Bi2 Mn1 S4 (0 0 1) (C2/m, #12), top layer S, then Bi
functional: DFT-r2SCAN
averaged surface energy E_surf: 0.18 J m⁻²
mean direction-averaged surface stress (tensile positive): 0.0 N/m

hafnium oxide (HfO₂) (Pca2₁, #29), Ti–vacancy complex (TiHf–VO)
functional: DFT-HSE06
binding energy Eb (Ti_Hf⁰ + V_O²⁺ -> (Ti_Hf-V_O)²⁺, positive = bound): 0.68 eV
binding energy Eb (Ti_Hf⁻ + V_O²⁺ -> (Ti_Hf-V_O)⁺, positive = bound): 1.02 eV
binding energy Eb (Ti_Hf⁻ + V_O⁰ -> (Ti_Hf-V_O)⁻, positive = bound): 0.20 eV
binding energy Eb (Ti_Hf²⁻ + V_O⁰ -> (Ti_Hf-V_O)²⁻, positive = bound): 0.24 eV
binding energy Eb (Ti_Hf²⁻ + V_O²⁻ -> (Ti_Hf-V_O)⁴⁻, positive = bound): -0.10 eV